Computed values

With harmonic transition-state theory on rev-vdW-DF2, we obtain for the reaction Ru(CH3)Cp(CO)2* + O* → Ru(CH2)Cp(CO)2* + OH* on Ru(0001) precovered with 10.1 O per nm² (periodic surface cell of 1.59 square nanometres) (remark: this method missed its lab check on clean surfaces' barriers; the barrier may be too high, as the path starts above the reactants' lowest state; may be too fast, as any rise to the separated fragments isn't counted) a log10 of the forward rate constant in s⁻¹ (200 °C, per site at unit coverages) of -3.1, a log10 of the forward rate constant in s⁻¹ (300 °C, per site at unit coverages) of 0.1 and a log10 of the forward rate constant in s⁻¹ (400 °C, per site at unit coverages) of 2.4.

With HISS, we obtain for Ga on As's site near the interface of Al2O3 on As-terminated GaAs(001) (1.5 Å into the GaAs from interface 2, the lower As-terminated (001) face of GaAs against Al2O3, at a site bonded to 1 Al + 1 As + 2 Ga, Fermi level at the VBM of GaAs, against α-Ga and grey As) (remark: one site in one model; includes a wider rearrangement of the stack; not converged with the cell's size; a hybrid's energy for a metal is a doubtful reference; not checked against measurements) a formation energy (charge +2) of 0.16 eV and a formation energy (charge +1) of 0.72 eV.

Calculations on Sc in place of one Si atom 1.9 Å below the Co/Si-terminated CoSi2(110) surface with RPBE on rescaled rev-vdW-DF2 geometries (remark: the same calculation in rev-vdW-DF2 missed its lab check on pure metals) yield a substitution energy (Sc taken from solid Sc, Si returned to solid Si) of 0.32 eV and a segregation energy (from the like site 3.8 Å deep, negative if this site is favored) of 0.02 eV.

Calculations on a substitutional Sc impurity at the Hf site paired with an O monovacancy (ScHf–VO) in ordered Hf₀.₅Zr₀.₅O₂ [No. 7] (2Hf+1Zr-coordinated O site (mean 2.11 Å), net spin polarization 1 μB in the -2 charge state and 0 μB in the -3 charge state, -2 state taken in its metastable configuration) with DFT-HSE06 (remark: the pair isn't bound at some charges; such barriers missed their lab check, and real ones can be far lower) yield a classical capture barrier from the configuration-coordinate curves (electron capture at charge -2) of 0.08 eV and a Marcus capture barrier (electron capture at charge -2) of 0.04 eV.

Calculations on a Xe atom (bonded to 2 F) of intact adsorbed XeF2 on bare GaN(10-10) (coverage 1.01 per nm²) with r²SCAN on r²SCAN+rVV10 geometries (remark: at best metastable, as a reacted form is lower; less sure, as electrons probably drifted into a level that the hole pulls down) yield a Bader charge of Xe (with the core hole, counting its charge) of 1.23 e and an adsorbate's gain of Bader electrons with the core hole (which overstates the charge transfer) of 0.79.

Calculations on interstitial Br in RuSi [Pm-3m] (most stable site, Br taken from Br2 gas) with r²SCAN+rVV10 on rescaled r²SCAN geometries (remark: not checked against measurements; the small cell strains the interstitial, raising its energy) yield a solution energy (without zero-point energy) of 10.83 eV and a solution energy (with zero-point energy from r2SCAN) of 10.87 eV.

Calculations on a substitutional W impurity at the Hf site paired with an O monovacancy (WHf–VO) in baddeleyite-type HfO₂ (charge -2, spin 1, on the O site with 3 Hf at a mean 2.08 Å, about C1 symmetry, nucleus: O with 3 Hf at 2.05 to 2.12 Å, 3.31 Å from the atom with the most spin) with r²SCAN on HSE06 geometries (remark: the ground state is unsure; in a test radical the isotropic part was over 25% off the all-electron value) yield an isotropic ¹⁷O hyperfine coupling a of -5.07 MHz and an axial ¹⁷O hyperfine coupling b (A∥ = a + 2b) of -1.58 MHz.

With DFT-r2SCAN, we obtain for an O atom (bonded to 3 Ga; 2.66 Å from the defect) (the lower in shift of 2 such) at an O vacancy holding one H (charge -1; as H on metal; the missing O was bonded to 3 Ga; nearest metals Ga at 1.5 Å, Ga at 1.8 Å, Ga at 2.2 Å, Ga at 3.3 Å and Ga at 3.4 Å) in a-Ga₂O₃ (remark: not checked against measurements; a learned potential made the glass; metals trap two of the electrons; without the cell's charged background, about 0.2 eV higher per unit of positive charge; with the core hole its sign may differ) an initial-state O 1s binding-energy shift (relative to its element's mean in the defect-free film) of -0.04 eV and an initial-state O 1s binding-energy shift (relative to the same atom without the defect) of -0.05 eV.